DFT results

Task: estimate the AMSET without the carriers' screening of phonons (r2SCAN's bands fitted to HSE06's, with spin-orbit coupling) result for cubic Bi₄Au₃Lu₃ in I4̄3d (temperature: 300, bands: hse06, carriers: holes, doping: 19).
Answer: AMSET hole drift mobility at T = 300 K 142 cm2/V·s, AMSET hole mobility along the second-best axis at 300 K 142 cm2/V·s, relative contribution of polar optical phonons to hole scattering in the pure crystal at 300 K 87 %, Fröhlich scattering rate for holes in the pristine material at 300 K 16.4 per ps, hole mobility at p = 10¹⁹ cm⁻³ and 300 K (AMSET) 107 cm2/V·s and electrical conductivity σ computed with AMSET for 10¹⁹ cm⁻³ hole doping at 300 K 171 S/cm

Task: estimate the r2SCAN result for Na2Al4O7 in P-1.
Answer: ρ_calc 3.32 g/cm^3 and E_coh 5.76 eV per atom

Q: What does r2SCAN+rVV10 give for a (011̄2)-oriented surface of rhombohedral In₃MgSb₃Te in R3m (remark: may be polar)?
A: The surface energy per unit area is 0.56 J/m2.

Task: estimate the r2SCAN result for rhombohedral Mn₃LiAsTe₃ in R3m.
Answer: volume 28.8 Å³ per atom

Q: What does r2SCAN+rVV10 give for Be2GeSiN4 in I-4?
A: The shear modulus is 171 GPa and the E is 409 GPa.

Q: What does r2SCAN give for the (101) surface of TaNb6Al in I4/mmm?
A: The surface energy per unit area is 2.27 J/m2.

Q: What does HSE06 give for Li2MgSc4Ge2Si6O24 in P-1 (temperature: 300)?
A: The lattice thermal conductivity along the c axis at 300 K (BTE, HSE06) is 7.45 W m⁻¹ K⁻¹.

Task: estimate the r2SCAN result for orthorhombic AlHo₂ in Pnma.
Answer: volume 25.7 Å³ per atom

Q: What does r2SCAN+rVV10 give for Au6Sn7Si3P12 in Cmm2?
A: The ΔEf is -0.10 eV per atom.

Q: What does r2SCAN give for SrAlSn in P3m1?
A: The ρ_calc is 4.40 g/cm^3, the ΔE vs. competing phases is 33 meV/atom, the E_coh is 3.38 eV per atom and the DOS(EF) is 0.36 per eV per atom.

Task: estimate the r2SCAN+U result for KLa2CuO4 in P-3m1.
Answer: volume 18.4 Å³ per atom

Q: What does r2SCAN give for cubic Na₂CN₂ in Pa3̄?
A: The ρ_calc is 1.92 g/cm^3 and the E_coh is 4.42 eV per atom.